HSE06+D3(BJ) predicts that an O dangling bond (backed by one Al) near the interface of amorphous Al2O3 on monolayer MoS2 (0.3 Å into the amorphous Al2O3 from interface 2) (remark: one site in one model; a nearby site is lower; a lower state of another sort isn't counted; includes a wider rearrangement of the stack; not converged with the cell's size; this method missed its lab check) has a Fermi level at the +1/-1 charge-state crossover, relative to the monolayer MoS₂ VBM of 1.56 eV, a transition level below conduction band of monolayer MoS2 (+1/-1) of 0.56 eV, an ε(+1/-1) − E_VBM, a-Al₂O₃ of 2.67 eV and a CTL (+1/-1) depth below the a-Al₂O₃ CBM of 2.76 eV.